{"formula": "Ti3Ni4", "sg": "R-3", "case": "Ni-site Pt (Pt_Ni) (8-fold site), 1 in 16", "xc": "SOGGA11", "density of states within about 0.4 eV of the Fermi level [states/eV per atom]": 0.904}
{"formula": "AuO", "sg": "I41/a", "xc": "HSE06 hybrid DFT", "calculated smallest direct gap [eV]": 1.485}
{"formula": "MoNi5", "sg": "Cmmm", "xc": "EAM (force field)", "bulk modulus [GPa]": 162}
{"formula": "Hg3Zn3SeTe5", "sg": "Pm", "case": "Ga substituting for Hg (site 3 of 3), 1 in 6", "xc": "N12", "remark": "doubtful: it includes the strain energy of another functional's geometry", "substitution energy [eV]": 0.22}
{"formula": "Heusler FeCo2Ga", "xc": "GGA-PBEsol", "remark": "doubtful: the average over energy may be far from the value at the Fermi level itself, and can even change the other way", "density of states within about 0.4 eV of the Fermi level [states/eV per atom]": 0.480, "spin polarisation near the Fermi level [%]": -8.43}
{"formula": "BaLaTe2", "sg": "R-3m", "case": "(11-20) surface plane, 7.0 Å film", "xc": "rMS-RPBEl", "work function [eV]": 2.40}
{"formula": "C15 YbPt2", "case": "neutral vacant Yb site (Va_Yb), 24-atom cell, Yb-rich", "xc": "GGA-PBEsol", "defect formation energy [eV]": 3.29}
{"formula": "In3AlO6", "sg": "P-6m2", "xc": "SevenNet-0 (machine-learned potential)", "elastic constant C44 [GPa]": 61.40, "Poisson's ratio (Hill average)": 0.349, "longitudinal speed of sound in a polycrystal [km/s]": 6.154, "transverse speed of sound in a polycrystal [km/s]": 2.962, "elastic Debye temperature [K]": 425.3}
{"formula": "Ti2Sn3Se10", "sg": "P-1", "case": "Al substituting for Sn (site 2 of 2), 1 in 6", "xc": "HSEsol", "density of states within about 0.4 eV of the Fermi level [states/eV per atom]": 0.254}
{"formula": "LiBa3Ru2O9", "sg": "P-3m1", "case": "neutral vacant Ba site (Va_Ba) (site 1 of 2), 30-atom cell, from the pure elements", "xc": "r2SCAN meta-GGA", "defect formation energy [eV]": 7.99}
{"formula": "Cs5HF4", "sg": "I4/m", "case": "(110) surface, 20.1 Å film", "xc": "r²SCAN+D3(BJ)-ATM+SOC", "remark": "doubtful: it includes the strain energy of another functional's geometry", "surface energy [J/m²]": 0.28}
{"formula": "Cd3SnSe4", "sg": "P4/mmm", "case": "neutral Se-on-Cd antisite defect (Se_Cd) (site 1 of 2), 32-atom cell, from the pure elements", "xc": "r²SCAN+rVV10", "remark": "doubtful: it includes the strain energy of another functional's geometry", "defect formation energy [eV]": 2.17}
{"formula": "Rb2AuCuTe2", "case": "(100)-oriented film, about 8 Å thick (on the ordered crystal's own axes), with Tl for the outermost Rb", "xc": "r2SCAN meta-GGA", "electron affinity [eV]": 3.98}
{"formula": "Y5Sc4Rh4", "sg": "I4/m", "case": "(101) surface, 11.8 Å film", "xc": "vdW-DF3-opt2", "remark": "doubtful: it includes the strain energy of another functional's geometry", "surface energy [J/m²]": 1.28}
{"formula": "PbZrF6", "case": "(110)-oriented film, about 9 Å thick, with Cl for the outermost F", "xc": "HSE03", "calculated band gap [eV]": 5.18}
{"formula": "La8P4S3", "sg": "C2/m", "case": "neutral La vacancy (next to 3 P and 3 S), 30-atom cell, from the pure elements", "xc": "SCAN", "remark": "doubtful: it includes the strain energy of another functional's geometry", "defect formation energy [eV]": 4.22}